Calculated properties

SiBr3N(CH3)2* → SiBr2N(CH3)2* + Br* on the Si/Ti-terminated C54-TiSi2(131) surface (lattice parameters a < b < c) was studied in harmonic transition-state theory on r²SCAN+rVV10//rev-vdW-DF2 (remark: the same calculation in rev-vdW-DF2 missed its lab check on barriers; a bond is so stretched that an adsorbate may be little more than its pieces; no saddle was found on the path), where its log₁₀(k_−1/s⁻¹), reverse step, per site with θ = 1 for each reacting adsorbate, T = 300 °C equals -9.6.
Within r²SCAN, Hf_Si close to the HfO2–Si(001) interface (interface 2: lower (001) Si face in contact with HfO2, site 0.4 Å inside a-HfO2, coordinated by 2 O + 2 Si) (remark: one site in one model; includes a wider rearrangement of the stack; the same calculation in HSE06 missed its lab check) is found to have an effective electron correlation energy, U_eff, of the defect in charge state 0 of 1.21 eV.
Within r²SCAN ΔSCF on r²SCAN+rVV10 geometries, a surface Ga atom (bonded to 2 As, and to O of the adsorbate; 0.8 Å below the adsorbate-free surface's top heavy atom) beside adsorbed atomic O on clean (110) surface of In0.5Ga0.5As (surface coverage 0.69 nm⁻²) (remark: its lab check passed, but had no case like this; the alloy is an ordered stand-in; a bond of the surface opens) is found to have a Ga 2p3/2 CLS relative to the substrate component of 0.28 eV, a Ga 2p3/2 BE shift from the substrate line (initial-state part only) of -0.10 eV and a final-state (screening) contribution to the Ga 2p3/2 binding energy shift from the substrate line of 0.38 eV.
Within r²SCAN on HSE06 geometries, the Sc-Li pair (Sc(Hf)–Li(i)) in monoclinic HfO2 (charge +1, spin 1/2, about C1 symmetry, nucleus: Sc with 7 O at 2.04 to 2.27 Å and 1 Li at 2.43 Å, part of the defect, 2.19 Å from the atom with the most spin) is found to have a Voronoi atomic spin population ρ of -0.012 electrons.
Within LAK on r²SCAN geometries, 1.3×10²¹ cm⁻³ O-doped SiC (polytype 4H, P63mc, Si-site dopant fraction 2.78%) (neutral charge state, periodic dopant images, hexagonal site coordinated by 4 C, cell held at the pristine r2SCAN lattice, point symmetry m (Cs), SOC neglected) (remark: not checked against measurements; another form is close in energy, and other methods may prefer it) is found to have an E_V(doped) − E_V(undoped) with the host cores aligned of 0.063 eV, a valence-band-edge spectral weight after doping of 81 %, an O-projected weight of the valence-band edge of 7.5 %, a VB edge exchange splitting (minority spin minus majority spin) of 0.043 eV, a doping-induced conduction band edge shift (aligned at the host cores) of 0.160 eV and a spectral weight retained by the conduction band edge of 87 %.
Within HSE06 (partly with r²SCAN force constants) + T-matrix and Boltzmann transport, La on B's site in zinc-blende BP (F-43m) (charge +1, 1 unpaired electron, La relaxed off the site, no free-carrier scattering, 1e20 defects/cm³) (remark: the same calculation in r2SCAN missed its lab check on dopants that give free carriers; leaves out scattering by the defect's spin or reorientation; rough, as its electronic state depends on the k-points) is found to have a lattice thermal conductivity κ_L at 300 K for a boundary mean free path of 20 nm of 24.2 W/(m·K), a lattice thermal conductivity κ_L at 300 K for a boundary mean free path of 100 nm of 47.2 W/(m·K) and a lattice thermal conductivity κ_L at 300 K for a boundary mean free path of 1000 nm of 66.5 W/(m·K).
Within PBE0-D3(BJ)/SMD//B3LYP-D4, the aqueous-phase reaction between H2O and Si(OH)3(CF3) forming CHF3 and Si(OH)4 (purely implicit solvation in pure water, undissociated molecules at 1 M) (remark: checked against only a few measurements) is found to have a Gibbs free energy change for the reaction at 25 °C of -134.2 kJ/mol.
An In atom (bonded to 6 O; 3.82 Å from the defect) at an O vacancy (charge +2; the missing O was bonded to 3 In and 1 Ga; nearest metals In at 2.3 Å, Ga at 2.4 Å, In at 2.6 Å, In at 2.8 Å and In at 3.8 Å) in amorphous In-Ga oxide (In:Ga = 1:1) was studied in r²SCAN (remark: such values missed their lab check, which had only other elements; a learned potential made the glass), where its indium-115 quadrupolar coupling C_Q equals -77 MHz and its electric field gradient asymmetry parameter equals 0.45.
Within HSE06 on r²SCAN geometries, a recoiling Al atom in AlSb (F-43m) (single 24.8 eV recoil event, 4 Sb nearest neighbours, 144-atom supercell at 0 K, initial velocity ~3° from [-1-1-1] and 68° from the vector to one of those neighbours, aimed to miss the Sb atom 4.6 Å ahead by 2.3 Å) (remark: not checked against measurements) is found to have a highest potential energy of any trajectory frame, referenced to the ideal crystal of 21.08 eV.
A C atom (in C2H5; bonded to 2 H and C, and to Ga of the surface) of reacted GaEt3 (split into C4H10Ga (on As) and C2H5 (on Ga)) on bare GaAs(110) (coverage 0.74 per nm²) was studied in HSE06 ΔSCF on r²SCAN+rVV10 geometries (remark: its lab check passed, but had no case like this; other products may be lower), where its E_B(C 1s) (adsorbate-free surface E_vac = 0, calibrated to one experimental line) equals 288.09 eV.
A C atom (in C2H6In; bonded to 3 H and In; one of 2 alike) of the adsorbed product of the step O-H* + InMe3 → O-InMe2* + CH4 on SiO2(0001) (α-quartz, 9.7 geminal silanols/nm²) (surface coverage 0.70 nm⁻²) was studied in HSE06 ΔSCF on r²SCAN+rVV10 geometries (remark: its lab check passed, but had no case like this; the product may have lower forms), where its E_B(C 1s) (adsorbate-free surface E_vac = 0, calibrated to one experimental line) equals 289.45 eV.
Within HSE06 ΔSCF on r²SCAN+rVV10 geometries, a C atom (bonded to 2 C and N) of intact adsorbed aniline on hydroxylated α-Al2O3(0001) surface with 5.1 terminal and 5.1 bridging OH groups per nm² (surface coverage 0.73 nm⁻²) (remark: not checked against measurements; at best metastable, as a reacted form is lower; a bond of the surface opens) is found to have a C 1s CLS (ref. C bonded to N and 2 C in gaseous aniline) of 0.94 eV.
an extra Mo atom in amorphous TeO2 (charge +2, Fermi level at mid-gap, mean over cells' lowest sites) was studied in DD-PBE0 on r²SCAN geometries (remark: not checked against measurements; a learned potential made the glass), where its formation energy with μ_Mo set to the energy of an isolated Mo atom equals -6.38 eV.
Within PBEsol ΔSCF on r²SCAN+rVV10 geometries, a W atom (in F5W; bonded to 5 F, and to O of the surface) of the adsorbed product of the step WF6 → WF5* + F* on adsorbate-free wurtzite-type ZnO(10-10) (surface coverage 0.75 nm⁻²) (remark: its lab check passed, but had no case like this; its calibration, in a metal, may not carry over; the product may have lower forms; less sure, as electrons probably drifted into a level that the hole pulls down; functionals disagree widely; less sure for a transition metal in a compound) is found to have an E_B(W 4f7/2) (adsorbate-free surface E_vac = 0, calibrated to one experimental line) of 41.24 eV.
An In atom (bonded to 5 O; 3.85 Å from the defect) at an O vacancy (charge +2; the missing O was bonded to 4 In; nearest metals In at 2.3 Å, In at 2.4 Å, In at 2.5 Å, In at 2.6 Å and Ga at 3.5 Å) in amorphous 3:1:2 indium-gallium-zinc oxide was studied in LAK on r²SCAN geometries (remark: such values missed their lab check, which had only other elements; a learned potential made the glass), where its indium-115 quadrupolar coupling C_Q equals -211 MHz.
Mn on Si's site in Si2N2O (Cmc21) (charge -1, spin 2, about C1 symmetry, nucleus: Mn with 1 O at 1.81 Å and 3 N at 1.87 to 1.96 Å, part of the defect and with the most spin) was studied in HSE06, where its Voronoi atomic spin population ρ equals 3.683 electrons, its s contribution to the site's PAW-sphere spin magnetisation equals 0.021 electrons, its p-projected spin magnetization within the atom's PAW sphere equals 0.058 electrons and its atomic d spin population ρ_d (PAW sphere) equals 3.541 electrons.
Within harmonic transition-state theory on optB88-vdW//rev-vdW-DF2, the reaction Ti(CH3)2Cp2* + H* → Ti(CH3)2(Cp)* + CpH* on Si-terminated TiSi(210) (axes b < c < a) (remark: the same calculation in rev-vdW-DF2 missed its lab check on barriers; the path may rise further; only an estimate, as no saddle converged) is found to have a log10 of the forward rate constant in s⁻¹ at 200 °C, per site at unit coverages of -1.0, a log10 of the forward rate constant in s⁻¹ at 300 °C, per site at unit coverages of 1.5, a log10 of the forward rate constant in s⁻¹ at 400 °C, per site at unit coverages of 3.3 and a log₁₀(k_−1/s⁻¹), reverse step, per site with θ = 1 for each reacting adsorbate, T = 300 °C of 0.1.
Within RPBE//rev-vdW-DF2, the reaction MoOF4(g) + 3/16 chd(g) → Mo(s) + 1/8 CF4(g) + CF2O(g) + 3/2 HF(g) (chd: 1,3-cyclohexadiene) (remark: this method missed its lab check, putting depositions too far uphill) is found to have an electronic energy change of the reaction, ΔE of 3.27 eV, a reaction free energy at 200 °C with each gas at 1 bar of 2.30 eV, a reaction free energy at 300 °C with each gas at 1 bar of 2.11 eV and a reaction free energy at 400 °C with each gas at 1 bar of 1.92 eV.
The Ga-H pair (Ga(Ti)–H(i)) in rutile TiO2 (charge -1, spin 1/2, about C1 symmetry, nucleus: O with 3 Ti at 1.87 to 2.04 Å, 2.04 Å from the atom with the most spin) was studied in PBEsol on HSE06 geometries, where its ¹⁷O Fermi contact term equals 3.62 MHz, its ¹⁷O dipolar hyperfine coupling T (A∥ = a_iso + 2T) equals -1.72 MHz and its Voronoi atomic spin population ρ equals 0.010 electrons.
layered hexagonal (held flat) GaN with Be on 12.5% of the cation sites and Si on 12.5% of the cation sites (stress-free, one quasi-random Ga36Be6Si6N48 cell) was studied in r²SCAN+rVV10 (remark: not checked against measurements), where its ΔE vs. wurtzite (B4) equals 469.0 meV per formula unit.
Within r²SCAN on r²SCAN+rVV10 geometries, a substrate-free Hf0.5Zr0.5O2 film with a thickness of 8 cation layers, cut parallel to the (011) plane of the polar Pca21 crystal (polarized along c, alternating planes of hafnium and zirconium, F⁻ attached to the positive face and fluorine substituted for oxygen on the negative face, 2 of each per 37 Å²) (remark: not checked against measurements; it may have no barrier to the lower form; only metastable) is found to have a vacuum level difference between the polar faces (positive minus negative) of 0.22 eV.
gaseous BCl (name: boron monochloride) was studied in binary-encounter-Bethe (BEB) theory on G0W0 levels//ωB97X-D3(BJ) (remark: not checked against measurements), where its rate coefficient for ionization by electron impact (Maxwell–Boltzmann distribution, k_BT_e = 2 eV) equals 1.4e-16 m³/s, its rate coefficient for ionization by electron impact (Maxwell–Boltzmann distribution, k_BT_e = 3 eV) equals 1.1e-15 m³/s, its rate coefficient for ionization by electron impact (Maxwell–Boltzmann distribution, k_BT_e = 5 eV) equals 7.4e-15 m³/s and its rate coefficient for ionization by electron impact (Maxwell–Boltzmann distribution, k_BT_e = 10 eV) equals 3.8e-14 m³/s.
Interstitial B in Ta2N (P-31m) (another low site, B takes a site of N and pushes that atom out, B next to 6 Ta and 1 N, host N displaced off the lattice sites, 0.13 Å from the nearest ideal N site) was studied in r²SCAN, where its Bader charge on B equals -1.65 e and its Bader atomic volume of boron equals 10.5 Å³.
Ta-doped InGaZnO4 (R3m, 4% of Ga sites, 4.9×10²⁰ cm⁻³) (layered Ga/Zn ordering, periodically repeated neutral impurities, r2SCAN lattice of the pure host crystal, spin-orbit coupling not included) was studied in LAK on r²SCAN geometries (remark: the same calculation in HSE06 missed its lab check), where its rigid-band optical mass m*_opt along c of the undoped crystal at matched electron density equals 0.426 m₀ and its optical effective mass perpendicular to the c axis (undoped host, rigid bands, same electron concentration) equals 0.412 m₀.